First-principles data

1. EuCu2 (Imma): DFT-r2SCAN max. atomic moment 6.76 μ_B, magnetisation μ_0M 1.45 T, absolute value of the spin polarization at E_F 43 %, min(E_non-FM) − E_FM 10 meV per magnetic atom
2. TlFeBr3 (Pnma): r²SCAN+U max. atomic moment 3.62 μ_B, magnetisation μ_0M 0.00 T, min(E_non-FM) − E_FM -1 meV per magnetic atom
3. Ti2VAu (Fm-3m): DFT-r2SCAN max. atomic moment 1.89 μ_B, magnetisation μ_0M 0.24 T, absolute value of the spin polarization at E_F 14 %, min(E_non-FM) − E_FM 83 meV per magnetic atom
4. Fe5B (Cmcm): DFT-r2SCAN max. atomic moment 2.74 μ_B, magnetisation μ_0M 2.28 T, absolute value of the spin polarization at E_F 31 %, min(E_non-FM) − E_FM 143 meV per magnetic atom
5. GdCo2Si2 (I4/mmm): DFT-r2SCAN max. atomic moment 7.11 μ_B, magnetisation μ_0M 0.00 T, absolute value of the spin polarization at E_F 0.0 %, min(E_non-FM) − E_FM -31 meV per magnetic atom
6. ScFe2Rh5 (I4/mmm): DFT-PBE max. atomic moment 2.82 μ_B, magnetisation μ_0M 0.00 T, absolute value of the spin polarization at E_F 0.0 %, min(E_non-FM) − E_FM -109 meV per magnetic atom
7. SrCrSb (P4/nmm): DFT-HSE06 max. atomic moment 4.10 μ_B, magnetisation μ_0M 0.00 T
8. Sr2CuRuO6 (R-3): DFT-r2SCAN max. atomic moment 1.41 μ_B, magnetisation μ_0M 0.00 T, min(E_non-FM) − E_FM -21 meV per magnetic atom
9. CsTlSn (P-43m): DFT-r2SCAN (remark: the magnetic order is undecided) max. atomic moment 0.16 μ_B, magnetisation μ_0M 0.04 T, absolute value of the spin polarization at E_F 100 %, min(E_non-FM) − E_FM 3.9 meV per magnetic atom
10. V2Cr2AlC3 (P63/mmc): DFT-r2SCAN max. atomic moment 1.46 μ_B, magnetisation μ_0M 0.00 T, absolute value of the spin polarization at E_F 0.0 %, min(E_non-FM) − E_FM -24 meV per magnetic atom
11. MnBeAs (Pnma): r²SCAN+rVV10 max. atomic moment 3.78 μ_B, magnetisation μ_0M 0.00 T, absolute value of the spin polarization at E_F 0.0 %, min(E_non-FM) − E_FM -5 meV per magnetic atom
12. MnPdGe (Pnma): DFT-r2SCAN max. atomic moment 3.85 μ_B, absolute value of the spin polarization at E_F 3 %